## GaAs, C dopant on an As site next to Ga on the As site, charge -1, Cs symmetry, atom: the defect's C, with 4 Ga as neighbours
r2SCAN results
remark: the structure may be metastable in r2SCAN; a nearby empty level may soften the modes too much; may depend on the cell's size and k-points
ω_E (stiffest axis, all other atoms clamped): 568 cm-1
Einstein-oscillator wavenumber ν̃_E for one atom vibrating along its second-stiffest axis in an otherwise rigid lattice: 546 cm-1
lowest principal Einstein frequency of the atom with the rest of the lattice held fixed: 541 cm-1

## AlN, Si dopant on an Al site next to an Y dopant on an Al site, charge +1, C1 symmetry, atom: the defect's Si, with 4 N as neighbours
HSE06 at r2SCAN's lattice results
ω_E (stiffest axis, all other atoms clamped): 593 cm-1

## ferroelectric orthorhombic HfO2, N dopant on an O site next to a N dopant on an O site, charge +1, at a 3-fold site of O, C1 symmetry, atom: the other of the defect's two N, with 1 N, 4 Hf and 2 O as neighbours
r2SCAN results
ω_E (stiffest axis, all other atoms clamped): 821 cm-1
Einstein-oscillator wavenumber ν̃_E for one atom vibrating along its second-stiffest axis in an otherwise rigid lattice: 542 cm-1
lowest principal Einstein frequency of the atom with the rest of the lattice held fixed: 421 cm-1

## HfZrO4 [Pc], Mg on Hf's site next to N on O's site, polar orthorhombic phase, Hf and Zr in alternate (001) planes, charge +2, at a 3-fold site of O, C1 symmetry, atom: the defect's N, with 2 O, 1 Mg and 1 Hf as neighbours
r2SCAN results
ω_E (stiffest axis, all other atoms clamped): 921 cm-1
Einstein-oscillator wavenumber ν̃_E for one atom vibrating along its second-stiffest axis in an otherwise rigid lattice: 738 cm-1
lowest principal Einstein frequency of the atom with the rest of the lattice held fixed: 367 cm-1